r2SCAN+rVV10 shifted to the HSE06 gap gives Tl3TcBr7 [Cm, monoclinic] a refractive index in the long-wavelength limit of 2.33, an ε_∞ of 5.43, a RI at 589 nm of 2.89, a long-wavelength refractive-index anisotropy of 0.085, an optical birefringence at 589 nm of 0.538 and a direct-transition absorption onset at α = 1 × 10⁴ cm⁻¹ of 2.16 eV.
r²SCAN gives Zr3Ir [I-42m, tetragonal] a bulk elastic modulus of 126 GPa.